Simulation summary

ωB97M-V//ωB97X-D3(BJ) gives the gas-phase dissociation TiCpH2 → TiCpH + H (remark: not checked against measurements) a bond dissociation energy (BDE) at 0 K of 2.42 eV.